Simulation summary

We ran hybrid DFT (HSE06) on arsenic at the aluminum position (4-fold site) in theta-Al₂O₃ (1/16 substitution) and found that its calculated widest gap near the Fermi level is 4.626 eV and its calculated gap between filled and empty levels is 4.626 eV. Measurements on undoped Al2O3 (θ, C2/m) find a band gap of 7.4 eV. We ran DFT-LDA on As₂OSe₂ (C2/m, monoclinic) (remark: doubtful) and found that its hole mass (harmonic mean over directions) is 0.627 m_e. When neutral antisite gold on the platinum sublattice in PtAu₇ (Fm3̄m, cubic) (32-atom simulation cell, Au-rich chemical potentials) is calculated with PET-OMAD-S (machine-learned potential), the formation energy is 0.03 eV. We ran r2SCAN+D3(BJ) on Pb substituting for Bi in SrBi2O4 (R-3m) (1 in 8) and found that its lattice constant a is 3.961 Å, its lattice constant c is 29.53 Å, its mean distance from the doped site to its nearest neighbour is 2.061 Å and its change in volume per atom is -0.261 %. When a (1 0 0) slab of AgCuIn₂Se₄ (I4̄2m, tetragonal) (5.9 Å thin film) is calculated with PET-OMAD-S (machine-learned potential), the surface energy is 0.74 J/m². When a neutral bismuth vacancy (site 1 of 3) in Bi₅S₇ (C2/m, monoclinic) (36-atom simulation cell, Bi-rich chemical potentials) is calculated with DFT (PBEsol), the formation energy is -0.43 eV. When Ta₂TiO₆ (P4₂/mnm, tetragonal) is calculated with hybrid DFT (HSE06), the net magnetic moment is 0.22 μB per atom. We ran TASK on PbCd₂STe₂ (P3m1, trigonal) and found that its calculated smallest direct gap is 2.412 eV. We ran DFT (r2SCAN) on inverse Heusler Mn₂CoGe (F4̄3m, cubic) and found that its density of states within about 0.2 eV of the Fermi level is 1.178 states/eV per atom, its mean Fermi velocity is 2.435 10⁵ m/s, its spin polarisation near the Fermi level is -56.87 % and its largest spin moment on one atom is 2.968 μB. When antimony at the silver position in delafossite AgInO₂ (1/7 substitution) is calculated with r2SCAN+D3(BJ)-ATM, the net spin moment of the cell is 2 μB. We ran DFT (r2SCAN) on zinc at the germanium position (next to 1 Ge, 2 Ir and 1 Rh) in Ca₂IrRhGe₄ (Amm2, orthorhombic) (1/16 substitution) and found that its lattice constant a is 6.835 Å, its lattice constant b is 4.144 Å, its lattice constant c is 10.62 Å, its mean distance from the doped site to its 4 nearest neighbours is 2.642 Å and its change in volume per atom is -0.977 %. When a (1 1 0) slab of CrRh (P4/mmm, tetragonal) (11.1 Å thin film) is calculated with r2SCAN+SOC, the net magnetic moment is 1.62 μB per atom. We ran HSE06+BSE on orthorhombic LaInO₃ (Pnma, orthorhombic) and found that its refractive index at 589 nm with excitons is 2.178. We ran AM05 on RuSn₂ (I4/mcm, tetragonal) and found that its density of states within about 0.4 eV of the Fermi level is 0.659 states/eV per atom. When the (001) surface of Au5Ag6Cu (Immm) (18.1 Å film) is calculated with vdW-DF2, the density of states within about 0.2 eV of the Fermi level is 0.280 states/eV per atom. When neutral antisite niobium on the titanium sublattice in Nb₂TiMoC₄ (I4̄m2, tetragonal) (relative to the pure elements, supercell of 32 atoms) is calculated with r2SCAN+SOC, the formation energy is 0.92 eV.